{"formula": "hydroxylated SiO2(101) in the α-cristobalite phase with 4.9 single (Q³) silanol sites per nm²", "case": "reaction Mo(PhEt)2 → Mo(PhEt)* + PhEt (Mo(PhEt)2 = bis(ethylbenzene)molybdenum), 1.63 nm² cell, gas at 10 Pa", "xc": "transition-state theory on HSE06-D3(BJ)//r2SCAN+rVV10", "remark": "r2SCAN+rVV10 missed its lab check on sticking probabilities; a lower path may exist; the adsorbed product is no minimum; the products lie above the transition state", "log10 of the site-normalised net rate (s⁻¹) at 150 °C, parallel reactions not considered": -22.9, "log10 of the site-normalised net rate (s⁻¹) at 250 °C, parallel reactions not considered": -17.8, "log10 of the site-normalised net rate (s⁻¹) at 350 °C, parallel reactions not considered": -14.7, "log10 of the site-normalised net rate (s⁻¹) at 450 °C, parallel reactions not considered": -12.8}
{"formula": "(-111) facet of monoclinic HfO2 bearing 2.3 terminal and 6.9 bridging chlorine atoms per square nanometer", "case": "reaction Mo(PhEt)2 → Mo(PhEt)* + PhEt (Mo(PhEt)2 = bis(ethylbenzene)molybdenum), 1.31 nm² cell, gas at 10 Pa", "xc": "transition-state theory on optB88-vdW//r2SCAN+rVV10", "remark": "r2SCAN+rVV10 missed its lab check on sticking probabilities; a lower path may exist; a spin crossing wasn't calculated; an electron probably moves on adsorption; includes the strain of a crowded layer; the saddle may be that of another motion", "log10 of the site-normalised net rate (s⁻¹) at 150 °C, parallel reactions not considered": -6.3, "log10 of the site-normalised net rate (s⁻¹) at 250 °C, parallel reactions not considered": -5.2, "log10 of the site-normalised net rate (s⁻¹) at 350 °C, parallel reactions not considered": -4.5, "log10 of the site-normalised net rate (s⁻¹) at 450 °C, parallel reactions not considered": -3.9}